Calculated properties

Compound	Space group	Case	Functional	Remark	Result
monoclinic HfO₂	P2₁/c	calcium–zirconium defect pair (Ca_Hf–Zr_Hf), charge -2, atom: O with 1 Zr at 1.96 Å, 1 Hf at 2.05 Å and 1 Ca at 2.21 Å, 2.0 Å from the defect	r2SCAN meta-GGA	-	ground-state q_Bader(O) -1.28 e; defect-induced change in the Bader charge on oxygen 0.01 e
hexagonal La₂O₃(0001) hydroxylated to 10.0 OH groups/nm²	-	surface O atom (bonded to 2 H and 2 La; donating an H bond to Cl, donating an H bond to O; 0.2 Å above the adsorbate-free surface's top heavy atom) beside intact adsorbed MoO2Cl2, coverage 0.83 per nm²	r2SCAN on r2SCAN+rVV10 geometries	one of several forms of this termination; the surface is metastable, as it has a lower form; partly dissociated, with a bond stretched by over 18%; a bond of the surface opens	ground-state partial charge on O from Bader analysis -1.38 e
(101) face of alpha-cristobalite SiO₂ carrying 4.9 hydroxyls per square nanometre as single silanols	-	surface O atom (bonded to H and Si, and to V of the adsorbate; donating an H bond to O; 0.1 Å below the adsorbate-free surface's top heavy atom) beside the adsorbed product of the step O-H* + VCl4 → O-VCl3* + HCl, coverage 0.61 per nm²	r2SCAN on r2SCAN+rVV10 geometries	the product may have lower forms	ground-state partial charge on O from Bader analysis -1.46 e; net Bader charge of the core-ionized oxygen atom, core-hole charge included -0.95 e